InGa3Se3S (space group P3m1), pressurized to 1.5 GPa | PBEsol+D3(BJ) | V/N: 22.6 A^3/atom